Task: estimate the HSE06 ΔSCF on r2SCAN geometries result for a Ga atom (neighbours O at 1.81, 1.83, 1.87 and 1.88 Å; nearest metal Zn at 3.01 Å) in amorphous InGaZnO4 generated with a cooling rate of 3 K/ps (quenched, defect-free, sample ID 1) (remark: not checked against measurements; a learned potential made the glass).
Answer: core-level Ga 2p binding-energy shift (relative to its element's mean in the defect-free film) -0.29 eV